Calculated properties

We ran DFT-r2SCAN on an O atom (bonded to 3 In and 1 Zn; 3.51 Å from the defect) at an O vacancy holding one H (charge -1; as H on metal; the missing O was bonded to 2 In and 1 Ga; nearest metals In at 1.6 Å, In at 2.0 Å, In at 2.9 Å, In at 3.5 Å and Ga at 3.5 Å) in low-density amorphous InGaZnO4 (5.24 g/cm³) (remark: such values missed their lab check; a learned potential made the glass; metals trap two of the electrons, and in HSE06 such forms are almost never as stable as charge +1) and found that its C_Q(¹⁷O) is 1.93 MHz and its asymmetry ηQ of the quadrupole coupling tensor is 0.74.
When an O atom (bonded to 2 In and 1 Ga at 1.89 to 2.13 Å) in amorphous In-Ga-Zn oxide (In:Ga:Zn = 4:1:1) (defect-free, quenched sample 1) is calculated with LAK on r2SCAN geometries (remark: such values missed their lab check; a learned potential made the glass), the C_Q(¹⁷O) is 5.37 MHz.
When an O atom (bonded to 2 In, 1 Ga and 1 Zn at 1.83 to 2.43 Å) in amorphous In-Ga-Zn oxide (In:Ga:Zn = 5:1:6) (defect-free, quenched sample 2) is calculated with r2SCAN with semicore states (remark: such values missed their lab check; a learned potential made the glass), the C_Q(¹⁷O) is 3.57 MHz.
We ran r2SCAN with semicore states on an O atom (bonded to 1 In, 1 Ga and 1 Zn at 1.87 to 2.10 Å) in amorphous multicomponent oxide with In, Ga and Zn cations in a mole ratio of 1:1:2 (defect-free, quenched sample 6) (remark: such values missed their lab check; a learned potential made the glass; the sign means little, as η is near 1) and found that its C_Q(¹⁷O) is -4.42 MHz.
We ran DFT-r2SCAN on an O atom (neighbours Ga at 1.94 Å (which has 5 O), In at 2.01 Å (5 O), In at 2.06 Å (4 O); 3.83 Å from the defect) at interstitial H (charge -1; as H on metal; nearest metals In at 1.9 Å, In at 1.9 Å, In at 2.8 Å, In at 3.0 Å and In at 3.3 Å) in amorphous In-Ga oxide (In:Ga = 2:1) (remark: such values missed their lab check; a learned potential made the glass; usually not the lowest form at this charge; includes a lasting rearrangement of the glass) and found that its C_Q(¹⁷O) is 4.59 MHz and its asymmetry ηQ of the quadrupole coupling tensor is 0.64.
When an O atom (bonded to 4 Ga at 1.94 to 2.04 Å) in Ga2O3 in the amorphous phase (defect-free, quenched sample 4) is calculated with HSE06 on r2SCAN geometries (remark: such values missed their lab check; a learned potential made the glass), the C_Q(¹⁷O) is 2.45 MHz.
We ran HSE06 on r2SCAN geometries on an O atom (bonded to 1 In and 3 Zn; 4.00 Å from the defect) at interstitial H (charge -1; as a hydroxyl; nearest metals Zn at 2.3 Å, Zn at 2.4 Å, In at 2.7 Å, Zn at 2.7 Å and Zn at 2.8 Å) in amorphous In-Zn mixed oxide with a molar In-to-Zn ratio of 1:3 (remark: such values missed their lab check; a learned potential made the glass; it may ionize in a larger cell; metals trap two of the electrons, and in HSE06 such forms are almost never as stable as charge +1) and found that its C_Q(¹⁷O) is 3.40 MHz.
We ran HSE06 on r2SCAN geometries on an O atom (bonded to 2 In and 1 Zn; 3.76 Å from the defect) at an O vacancy holding one H (charge -1; as H on metal; the missing O was bonded to 2 In and 2 Zn; nearest metals Zn at 1.5 Å, Zn at 2.1 Å, In at 2.5 Å, In at 2.5 Å and In at 2.9 Å) in amorphous multicomponent oxide with In, Ga and Zn cations in a mole ratio of 2:1:1 (remark: such values missed their lab check; a learned potential made the glass; it may ionize in a larger cell; metals trap two of the electrons, and in HSE06 such forms are almost never as stable as charge +1; includes a lasting rearrangement of the glass) and found that its C_Q(¹⁷O) is 2.98 MHz.
When an O atom (bonded to 1 Ga and 2 Zn; 1.62 Å from the defect) at interstitial H (charge -1; as a hydroxyl; nearest metals Ga at 2.4 Å, Zn at 2.6 Å, Zn at 2.6 Å, In at 2.8 Å and Ga at 2.9 Å) in amorphous multicomponent oxide with In, Ga and Zn cations in a mole ratio of 2:2:1 is calculated with HSE06 on r2SCAN geometries (remark: such values missed their lab check; a learned potential made the glass; it may ionize in a larger cell; metals trap two of the electrons, and in HSE06 such forms are almost never as stable as charge +1), the C_Q(¹⁷O) is -3.82 MHz.
We ran DFT-r2SCAN on an O atom (bonded to 3 Ga; to 1 In and 2 Ga without the defect; 2.37 Å from the defect) at an O vacancy holding two H (charge 0; as two H on metals; the missing O was bonded to 4 Ga; nearest metals Ga at 1.6 Å, Ga at 2.1 Å, Ga at 2.3 Å, Ga at 2.3 Å and Ga at 3.2 Å) in amorphous In-Ga oxide (In:Ga = 1:2) (remark: such values missed their lab check; a learned potential made the glass) and found that its C_Q(¹⁷O) is -3.50 MHz and its asymmetry ηQ of the quadrupole coupling tensor is 0.64.
When an O atom (bonded to 2 In and 2 Zn at 1.98 to 2.21 Å) in amorphous multicomponent oxide with In, Ga and Zn cations in a mole ratio of 1:3:2 (defect-free, quenched sample 2) is calculated with DFT-r2SCAN (remark: such values missed their lab check; a learned potential made the glass), the C_Q(¹⁷O) is 2.64 MHz and the asymmetry ηQ of the quadrupole coupling tensor is 0.84.
When an O atom (bonded to 1 In and 3 Zn; 3.12 Å from the defect) at an O vacancy holding one H (charge -1; as H on metal; the missing O was bonded to 1 Ga and 3 Zn; nearest metals Zn at 1.4 Å, Zn at 1.4 Å, Zn at 1.6 Å, Zn at 3.4 Å and Zn at 3.4 Å) in amorphous multicomponent oxide with In, Ga and Zn cations in a mole ratio of 1:3:6 is calculated with LAK on r2SCAN geometries (remark: such values missed their lab check; a learned potential made the glass; metals trap two of the electrons, and in HSE06 such forms are almost never as stable as charge +1), the C_Q(¹⁷O) is 2.11 MHz.
We ran r2SCAN with semicore states on an O atom (bonded to 1 In, 1 Ga and 1 Zn at 1.92 to 2.05 Å) in amorphous In-Ga-Zn oxide (In:Ga:Zn = 3:1:2) (defect-free, quenched sample 5) (remark: such values missed their lab check; a learned potential made the glass) and found that its C_Q(¹⁷O) is 4.46 MHz.
We ran DFT-r2SCAN on an O atom (bonded to 1 In, 1 Ga and 1 Zn; 3.90 Å from the defect) at interstitial H (charge -1; as a hydroxyl; nearest metals Zn at 2.5 Å, Ga at 2.5 Å, Ga at 2.6 Å, Ga at 2.8 Å and Ga at 3.2 Å) in amorphous multicomponent oxide with In, Ga and Zn cations in a mole ratio of 2:3:1 (remark: such values missed their lab check; a learned potential made the glass; metals trap two of the electrons, and in HSE06 such forms are almost never as stable as charge +1) and found that its C_Q(¹⁷O) is -5.26 MHz and its asymmetry ηQ of the quadrupole coupling tensor is 0.56.
We ran HSE06 on r2SCAN geometries on an O atom (of a hydroxyl; neighbours Ga at 1.95 Å (which has 5 O), In at 2.37 Å (4 O), In at 2.39 Å (6 O); H at 0.983 Å; 0.98 Å from the defect) at interstitial H (charge -1; as a hydroxyl; nearest metals Ga at 2.5 Å, In at 2.7 Å, Ga at 2.8 Å, In at 3.1 Å and Ga at 3.3 Å) in amorphous In-Ga mixed oxide with a molar In-to-Ga ratio of 1:1 (remark: such values missed their lab check; a learned potential made the glass; it may ionize in a larger cell; metals trap two of the electrons, and in HSE06 such forms are almost never as stable as charge +1; includes a lasting rearrangement of the glass) and found that its C_Q(¹⁷O) is -5.06 MHz and its asymmetry ηQ of the quadrupole coupling tensor is 0.57.
When an O atom (bonded to 1 In and 3 Zn at 1.92 to 2.12 Å) in amorphous multicomponent oxide with In, Ga and Zn cations in a mole ratio of 2:1:2 (defect-free, quenched sample 2) is calculated with HSE06 on r2SCAN geometries (remark: such values missed their lab check; a learned potential made the glass), the C_Q(¹⁷O) is 1.84 MHz.